First-principles data

Y in place of Hf at the 180° domain wall on (100) in polar orthorhombic (Pca21) Hf0.5Zr0.5O2, with the tetragonal pattern kept and the polar layers in register, cations ordered in planes that alternate along c, charge -1, defect at (0, 0, 0) of the non-polar parent's cell, one defect per 51 Å² of wall by PBEsol on r2SCAN+rVV10 geometries (remark: not checked against measurements; the two domains differ here, though by symmetry they shouldn't; the fixed cell favours places midway through a step; uncorrected for its images' field, which can attract the wall) → trapping energy of the defect at the domain wall, positive if attractive -0.031 eV
MoO2(NH3) adsorbed on the Mo/N-terminated (001) surface of β-Mo2N by RPBE//rev-vdW-DF2 (remark: the same calculation in rev-vdW-DF2 missed its lab check) → reaction energy to form it from solid molybdenum and gaseous NH3, H2O and H2 -2.09 eV
Si(100)-(2×1) with two H per dimer, one on each dimer atom, SiHCl3 adsorbed, 1.18 nm² cell, gas at 10 Pa by transition-state theory on r2SCAN+rVV10 (remark: not checked against measurements) → log10 θeq of the intact molecule at 250 °C, neglecting reactions -9.8
La,Al-codoped polar orthorhombic (Pca2_1) ZrO2 with La on 3.12% and Al on 3.12% of the cation sites and compensating vacancies on 1.56% of the O sites, stress-free, one quasi-random Zr30LaAlO63 cell by LDA (remark: not checked against measurements) → ε∞ (mean) 5.45
amorphous multicomponent oxide with In, Ga and Zn cations in a mole ratio of 1:3:2, Ga atom (neighbours O at 1.80, 1.90 and 1.92 Å; nearest metal In at 3.03 Å; 2.33 Å from the defect) with the most spin in its sphere at an O vacancy holding one H (charge 0; as H on metal; the missing O was bonded to 1 In and 3 Ga; nearest metals Ga at 1.7 Å, In at 2.2 Å, Ga at 2.3 Å, Ga at 2.4 Å and Ga at 3.0 Å) by HSE06 on r2SCAN geometries (remark: not checked against measurements; a learned potential made the glass; this method's Ga and In couplings were 30 to 70% too small in two measured radicals; the isotropic part lacks core polarization; this form is never the stable one in HSE06) → isotropic ⁶⁹Ga hyperfine interaction A_iso 1554 MHz, ⁶⁹Ga principal hyperfine coupling (smallest in magnitude) 1488 MHz, principal value of A(⁶⁹Ga) with the second-largest magnitude 1489 MHz, largest-magnitude principal value of the ⁶⁹Ga hyperfine tensor 1684 MHz
Si-N cleavage reaction in silicon nitride wet etching by aqueous HF2⁻ (model cluster Si(NH2)3-NHSi(OH)3), 3 further explicit waters, etchant at 1 mol/L, associative path by r2SCAN-D4/SMD//B3LYP-D4 (remark: this method missed its lab check; probably overstates the barrier, as another protonated group would leave first; ωB97M-V's Si-N barriers are far below those from measured etch rates) → effective activation Gibbs energy at 25 °C (maximum rise above the lowest preceding minimum, reactants included) 38.0 kJ mol⁻¹, log10 of the reaction rate per bond in 1/s from the Eyring equation at 25 °C with 1 M etchant 6.1
EtOH adsorbed on bare monoclinic HfO2(001), coverage 0.95 per nm², intact by r2SCAN+rVV10 (remark: the surface is metastable, as it has a lower form; at best metastable, as a reacted form is lower in r2SCAN+rVV10) → adsorption energy (negative if bound) -1.87 eV
amorphous multicomponent oxide with In, Ga and Zn cations in a mole ratio of 2:1:1, O atom (of a hydroxyl; neighbours Ga at 1.94 Å (which has 5 O), In at 2.20 Å (6 O); H at 0.985 Å; 0.99 Å from the defect) at interstitial H (charge -1; as a hydroxyl; nearest metals Ga at 2.5 Å, Ga at 2.6 Å, In at 2.7 Å, In at 2.7 Å and In at 2.8 Å) by LAK ΔSCF on r2SCAN geometries (remark: a learned potential made the glass; metals trap two of the electrons, and in HSE06 such forms are almost never as stable as charge +1; includes a lasting rearrangement of the glass; without the cell's charged background, about 0.2 eV higher per unit of positive charge) → ΔEB(O 1s) with respect to the pristine-film O average 0.76 eV